Within r²SCAN+rVV10, a (101) slab of As2SeS2 (P2_1/c) (outermost layer half a layer of As2S2, subsurface AsSeS) is found to have a change in distance of the outermost S atoms from the slab midplane on relaxation of 0.24 Å and a change in distance of the outermost As atoms from the slab midplane on relaxation of 0.00 Å. A (11-1) slab of C30H26Cu3N4O10 (P-1) (outermost layer H (out of C2H2), subsurface COH3 (out of C2O3H4), H, CO2H (out of C2O3H4), 2 C, O, CuH, H, C2H (out of C2H2) and C3NH) was studied in r²SCAN+rVV10, where its change in distance of the outermost H atoms from the slab midplane on relaxation equals 0.02 Å. Within r²SCAN+rVV10, a (10-11) slab of SrAg2Te2 (P-3m1) (outermost layer Ag, subsurface Te) is found to have a change in distance of the outermost Ag atoms from the slab midplane on relaxation of -1.13 Å. Within r²SCAN, a (10-14) slab of Ba2CaB6O12 (R-3c) (outermost layer O (out of BaO), subsurface Ba (out of BaO) and B) is found to have a change in distance of the outermost O atoms from the slab midplane on relaxation of 0.01 Å. The (110) surface of Mn2FeGe3 (Cmmm) (ending in half a plane of MnGe over Ge) was studied in r²SCAN, where its change in distance of the outermost Mn atoms from the slab midplane on relaxation equals 0.10 Å and its change in distance of the outermost Ge atoms from the slab midplane on relaxation equals -0.01 Å. A (0001) slab of Mg4PdAu3 (R-3m) (outermost layer half a layer of Au, subsurface Mg, Au and Mg) was studied in r²SCAN, where its change in distance of the outermost Au atoms from the slab midplane on relaxation equals -0.39 Å. Within r²SCAN, a (100) slab of Ba2CoAuN (P4/mmm) (outermost layer half a layer of BaAu, subsurface BaCoN) is found to have a change in distance of the outermost Ba atoms from the slab midplane on relaxation of -0.23 Å and a change in distance of the outermost Au atoms from the slab midplane on relaxation of -0.12 Å. A (10-10) slab of Sr3CrN3 (P6_3/m) (outermost layer Sr, subsurface N and Sr) was studied in r²SCAN, where its change in distance of the outermost Sr atoms from the slab midplane on relaxation equals 0.01 Å. A (111) slab of B2 LaIn (outermost layer half a layer of In, subsurface La) was studied in r²SCAN, where its change in distance of the outermost In atoms from the slab midplane on relaxation equals -0.37 Å. Within r²SCAN+rVV10, a (10-1) slab of BiSb3S6 (P2_1/m) (outermost layer S, subsurface Sb and S) is found to have a change in distance of the outermost S atoms from the slab midplane on relaxation of -0.05 Å. The (001) surface of TaSi2 (I4/mmm) (ending in Si over Ta) was studied in r²SCAN, where its change in distance of the outermost Si atoms from the slab midplane on relaxation equals -0.28 Å. The (001) surface of Y5AgTe4 (I4/m) (ending in Y5AgTe4 over Y5AgTe4) was studied in r²SCAN+rVV10, where its change in distance of the outermost Te atoms from the slab midplane on relaxation equals 0.27 Å and its change in distance of the outermost Ag atoms from the slab midplane on relaxation equals -0.18 Å. The (010) surface of Zr2Sb2S7 (Imm2) (ending in S over Sb and 2 S) was studied in r²SCAN+rVV10, where its change in distance of the outermost S atoms from the slab midplane on relaxation equals 0.61 Å. Within r²SCAN+rVV10, a (110) slab of zinc-blende HgTe (outermost layer HgTe, subsurface HgTe) is found to have a change in distance of the outermost Te atoms from the slab midplane on relaxation of 0.24 Å and a change in distance of the outermost Hg atoms from the slab midplane on relaxation of -0.62 Å. The (110) surface of Ti8Al (I4/mmm) (ending in 3 Ti over Ti2Al) was studied in r²SCAN, where its change in distance of the outermost Ti atoms from the slab midplane on relaxation equals -0.11 Å. Within r²SCAN, a (10-10) slab of Gd2Zn6Ge3 (P-62m) (outermost layer Ge, subsurface Gd) is found to have a change in distance of the outermost Ge atoms from the slab midplane on relaxation of 0.04 Å. A (110) slab of Ca3Ir4Ge4 (I-43m) (outermost layer half a layer of Ca, subsurface Ge) was studied in r²SCAN, where its change in distance of the outermost Ca atoms from the slab midplane on relaxation equals -0.34 Å. A (010) slab of Zn3TeS2 (Cc) (outermost layer ZnTeS, subsurface Zn) was studied in r²SCAN, where its change in distance of the outermost Te atoms from the slab midplane on relaxation equals 0.28 Å, its change in distance of the outermost S atoms from the slab midplane on relaxation equals 0.03 Å and its change in distance of the outermost Zn atoms from the slab midplane on relaxation equals -0.55 Å. Within r²SCAN+rVV10, the (001) surface of PbYb2S4 (Pnma) (ending in Pb over S, S and 2 Yb) is found to have a change in distance of the outermost Pb atoms from the slab midplane on relaxation of -0.43 Å. A (100) slab of Ba3Pt4Al4 (Cmcm) (outermost layer Ba, subsurface Pt) was studied in r²SCAN, where its change in distance of the outermost Ba atoms from the slab midplane on relaxation equals -0.18 Å. A (100) slab of laihunite (Fe3Si2O8) (outermost layer O, subsurface FeSiO2) was studied in r²SCAN+U, where its change in distance of the outermost O atoms from the slab midplane on relaxation equals -0.06 Å. The (210) surface of LaAu (Pnma) (ending in Au over La) was studied in r²SCAN, where its change in distance of the outermost Au atoms from the slab midplane on relaxation equals -0.24 Å. Within r²SCAN, a (001) slab of Sr3Hf2O7 (Ccce) (outermost layer 2 O, subsurface Sr3Hf2O3) is found to have a change in distance of the outermost O atoms from the slab midplane on relaxation of -0.17 Å. Within r²SCAN, the (001) surface of K2NaCo(CN)6 (P21/c) (ending in N over K and C) is found to have a change in distance of the outermost N atoms from the slab midplane on relaxation of 0.00 Å. Within r²SCAN, a (001) slab of Ti2Bi (I4/mmm) (outermost layer Bi, subsurface Ti) is found to have a change in distance of the outermost Bi atoms from the slab midplane on relaxation of 0.06 Å. A (010) slab of LaBN2 (P-1) (outermost layer N, subsurface B) was studied in r²SCAN, where its change in distance of the outermost N atoms from the slab midplane on relaxation equals -0.38 Å. Within r²SCAN, a (110) slab of B1 HfN (outermost layer HfN, subsurface HfN) is found to have a change in distance of the outermost Hf atoms from the slab midplane on relaxation of -0.03 Å and a change in distance of the outermost N atoms from the slab midplane on relaxation of -0.12 Å. The (011) surface of NbV2B4 (Immm) (ending in half a plane of Nb over V) was studied in r²SCAN, where its change in distance of the outermost Nb atoms from the slab midplane on relaxation equals -0.09 Å. Within r²SCAN, a (20-1) slab of CaCrOTe2 (C2/m) (outermost layer half a layer of Te, subsurface half a layer of Cr, half a layer of Te and Te) is found to have a change in distance of the outermost Te atoms from the slab midplane on relaxation of -0.14 Å. A (112) slab of NiPt (I4_1/amd) (outermost layer NiPt, subsurface NiPt) was studied in r²SCAN, where its change in distance of the outermost Ni atoms from the slab midplane on relaxation equals -0.04 Å and its change in distance of the outermost Pt atoms from the slab midplane on relaxation equals 0.01 Å. A (10-10) slab of NiCN2 (P6_3/mmc) (outermost layer CN2, subsurface 2 Ni) was studied in r²SCAN, where its change in distance of the outermost C atoms from the slab midplane on relaxation equals -0.06 Å and its change in distance of the outermost N atoms from the slab midplane on relaxation equals -0.09 Å. A (010) slab of Cs2ZnBr4 (Pnma) (outermost layer Br, subsurface Cs2ZnBr2) was studied in r²SCAN+rVV10, where its change in distance of the outermost Br atoms from the slab midplane on relaxation equals -0.11 Å.